{"compound": "tetragonal ordered Cd0.8Zn0.2S", "space_group": "#119", "method": "PET-MAD-S 1.6 (machine-learned potential)", "lowest zone-center optical phonon frequency (negative if imaginary) [cm-1]": 40.47}
{"compound": "orthorhombic CoNb4", "space_group": "#72", "method": "HLE17", "DOS near E_F (about ±0.2 eV) [states/eV per atom]": 1.124}
{"compound": "cubic PtTi", "space_group": "#198", "method": "PBEsol+DMFT", "maximum long-time d-shell magnetic moment in the paramagnetic phase [μ_B]": 0.226, "largest instantaneous d-electron local moment [μ_B]": 1.602, "quasiparticle mass renormalization": 1.200}
{"compound": "CdCo3V4O12", "space_group": "Im-3", "method": "r2SCAN meta-GGA", "theoretical density [g/cm³]": 5.800, "mean nearest-neighbour (NN) spacing [angstrom]": 1.973, "a [angstrom]": 7.320, "mean Cd-site bond distance (CN = 12) [angstrom]": 2.599}
{"compound": "tetragonal MgPtRhSc", "space_group": "#129", "method": "HSE12s", "DOS near E_F (about ±0.4 eV) [states/eV per atom]": 0.306}
{"compound": "tetragonal Co3Cr2", "space_group": "#139", "system": "at 10 GPa", "method": "DFT (PBEsol)", "a [angstrom]": 2.415, "cell length c [angstrom]": 17.13, "theoretical density [g/cm³]": 9.336, "mean nearest-neighbour (NN) spacing [angstrom]": 2.413, "distance from chromium to the closest atom in its first coordination shell [angstrom]": 2.415, "longest Cr–X distance (X = first-shell neighbor) [angstrom]": 2.425}
{"compound": "AuSi4Sb2", "space_group": "C2/m", "method": "HSE06 hybrid DFT", "calculated band gap [eV]": 0.00}
{"compound": "B2 NiTi", "space_group": "#221", "method": "RPA@r²SCAN", "remark": "doubtful: it includes the strain energy of another functional's geometry", "formation enthalpy [eV/atom]": -0.32, "measured": "formation enthalpy -67.7 kJ/mol (B2, 298.15 K, calorimetry)"}